DFT results

When TiW2Al5 [P4/mmm, no. 123] (+0.5% uniaxial strain along [110]) is calculated with PBEsol, the cell volume per atom is 15 Å3/atom.